First-principles data

| Formula | Space group | System | Functional | Remark | Result |
|---|---|---|---|---|---|
| KHBr₂ | R3̄m | - | GGA-PBEsol | without LO-TO splitting | top zone-centre optical mode 975 cm⁻¹ |
| Mg₂InSbO₆ | R3 | - | PBEsol+D3(BJ) | - | volume per atom 11.3 Å³ per atom |
| carbon bisulfide | Cmce | at 4 gigapascals | HISS | - | CBM effective mass 0.81 m₀ |
| FeRu₃ | I4/mmm | - | BEEF-vdW | - | density of states N(E) averaged over approximately EF ± 0.4 eV 1.258 states/eV per atom; largest on-site spin moment 2.280 Bohr magnetons; magnetocrystalline anisotropy energy (MAE, easy axis positive) 0.069 meV atom⁻¹; Ku 0.825 MJ/m³; orbital part of the moment on the most strongly magnetic element 0.065 Bohr magnetons |
| Sn2Cd3SeTe4 | Cm | - | PET-MAD-S 1.6 (machine-learned potential) | - | volume per atom 36.2 Å³ per atom |
| Ca₂BiTaO₆ | Amm2 | - | MACE-MPA-0 (machine-learned potential) | - | ΔHf -2.62 eV per atom |
| Sr2Ag2TiSe5 | C2/m | - | r²SCAN | - | density of states N(E) averaged over approximately EF ± 0.2 eV 0.071 states/eV per atom |
| PdNb₂S₆ | C2/m | - | r²SCAN+D3(BJ) | - | d_min(Pd–first shell) 2.327 angstrom; longest center-to-vertex distance in the Pd coordination polyhedron 2.338 angstrom |